First-principles data

otherwise bare Si(001)-(2×1) strained −3.0% in plane, reaction SiH2* → SiH* + H* (decomposition of an adsorbed fragment; the group's H moves to a surface Si atom that is two bonds from its site) bridging the two atoms of one dimer (Si and Si), 2.22 nm² cell / RPBE//r2SCAN+rVV10 (remark: r2SCAN+rVV10 missed its lab check on barriers; the path was followed in a higher electronic state) / E_a 1.03 eV / E_a,rev 0.75 eV
amorphous SiO2 with 4.1 OH/nm², reaction O-H* + O-MoOCl3* → (O)2MoOCl2* + HCl (later ligand exchange; following O-H* + MoOCl4 → O-MoOCl3* + HCl; the grafted Mo is bonded to one O and one OH of the surface), 1.45 nm² cell / HSE06-D3(BJ)//r2SCAN+rVV10 (remark: r2SCAN+rVV10 missed its lab check on barriers; one patch of a glass that a learned potential made) / E_a 1.10 eV / reverse barrier from the adsorbed products 0.79 eV